Mg2BeHgZn2Te6 in C2; MACE-MPA-0 (machine-learned potential); polycrystalline transverse sound velocity 1.794 km s⁻¹; Debye temperature derived from elastic moduli 190.1 K